First-principles data

Task: estimate the r2SCAN result for the (100) surface of RhPt3 (I4/mmm) (9.7 Å film).
Answer: surface energy γ 2.20 J/m2

Task: estimate the r2SCAN result for the point defect Ir_{Mg} in wurtzite MgSe (site fraction 1/36).
Answer: a-axis lattice constant 4.218 Å, lattice parameter c 6.814 Å, average distance from the impurity site to the 4 nearest atoms 2.521 Å and relative variation of the volume per atom -0.212 %

Task: estimate the LDA result for Al3PAs2(100) surface (No. 119) (6.0 Å thick film).
Answer: calculated direct gap E_g,dir 0.508 eV

Task: estimate the rVV10 result for the point defect Si_{Sn} in BiGaSnTe (No. 160) (site fraction 1/7).
Answer: density of states within about 0.4 eV of the Fermi energy 0.160 states/eV per atom

Task: estimate the r2SCAN result for As substituting for Ge in Ru4GeSi3 (P4/mmm) (1 in 4).
Answer: ΔE_sub 0.75 eV

Task: estimate the PBEsol result for the point defect Au_{Ir} (site 1 of 2) in Ru3Ir2 (No. 187) (Au doping level: 6.25%).
Answer: density of states within about 0.4 eV of the Fermi energy 0.902 states/eV per atom

Q: What does r²SCAN+D3(BJ) give for Se substituting for As (site 1 of 3) in In6NP2As3 (P1) (1 in 12) (remark: doubtful)?
A: The ΔE_sub is -0.78 eV.

Task: estimate the HSE06@PBE result for the (100) surface of θ-Al2O3 (C2/m) (11.5 Å film).
Answer: ionization potential (IP) 8.25 eV

Task: estimate the HSE06 result for the (100) surface of Au8ZnAl2 (P-1) (9.0 Å film).
Answer: calculated bandgap energy 0.00 eV

Task: estimate the r²SCAN+D3(BJ) result for a two-dimensional structure of MoReS3Te (No. 31) (4-layer slab).
Answer: cleavage energy 0.53 J/m2

Q: What does AM05 give for the point defect Bi_{Te} (next to 3 Au, 1 Sb and 2 Sn) in AuSnSbTe3 (No. 11) (site fraction 1/12) (remark: doubtful: it includes the strain energy of another functional's geometry)?
A: The ΔE_sub is 0.45 eV.

Q: What does HSE06 give for PtSiS3 (No. 12)?
A: The strong-absorption onset (α = 10 μm⁻¹) is 3.475 eV, the R(589 nm) is 21.22 %, the optical constant n at 589 nm is 2.708, the extinction coefficient k at 589 nm is 0.000, the optical constant n at 193 nm is 2.591 and the extinction coefficient k at 193 nm is 1.272.

Q: What does r²SCAN+SOC give for a neutral Au vacancy in Sc3Au2CuZn3 (P31m) (27-atom cell, from the pure elements) (remark: doubtful: it includes the strain energy of another functional's geometry)?
A: The defect formation enthalpy ΔH_f is 2.23 eV.

Q: What does HSE06 give for the point defect V_{Sn}^{0} in LaPtSn (No. 157) (27-atom cell, μ_i = μ_i(pure element)) (remark: doubtful: it includes the strain energy of another functional's geometry)?
A: The defect formation enthalpy ΔH_f is 2.29 eV.

Task: estimate the PBEsol result for a neutral Nb vacancy (site 1 of 2) in edgarite (Nb3FeS6) (P6322) (40-atom cell).
Answer: density of states within about 0.4 eV of the Fermi energy 0.416 states/eV per atom, spin polarization near the Fermi level 3.29 %, total magnetization of the cell 1.223 Bohr magnetons and maximum local spin moment 0.503 Bohr magnetons

Q: What does r2SCAN give for the point defect Cl_{O} in TlSbO3 (No. 148) (site fraction 1/18)?
A: The a-axis lattice constant is 5.439 Å, the lattice parameter c is 23.25 Å, the average distance from the impurity site to the 2 nearest atoms is 2.787 Å and the relative variation of the volume per atom is 7.584 %.

Q: What does r2SCAN give for Rb2NaMnH6 (No. 164) (remark: doubtful)?
A: The harmonic mean of the directional hole effective masses is 7.512 m₀.

Task: estimate the WC result for the point defect Ga_{B} in Ni3Zn2B (No. 12) (site fraction 1/6).
Answer: density of states within about 0.4 eV of the Fermi energy 0.420 states/eV per atom

Q: What does r2SCAN give for the point defect Au_{Ag} (site 1 of 2) in Ag2CuAsS4 (No. 82) (site fraction 1/8)?
A: The ΔE_sub is 0.67 eV.

Task: estimate the BEEF-vdW result for HfZrTiSnS8 (No. 10).
Answer: calculated bandgap energy 0.19 eV

Task: estimate the r²SCAN+SOC result for La2NBi (P4/nmm).
Answer: density of states within about 0.2 eV of the Fermi energy 0.095 states/eV per atom

Task: estimate the LDA result for a two-dimensional structure of ordered ZrSnS3.5Se0.5 (No. 6) (2-layer slab) (remark: doubtful).
Answer: ionization potential (IP) 6.57 eV

Q: What does SevenNet-l3i5 (machine-learned potential) give for CsMgZn3As3 (No. 25)?
A: The volume is 25.0 Å³/atom.

Q: What does HSE06 give for Hf2Zr4Si3 (No. 38)?
A: The volume is 19.4 Å³/atom.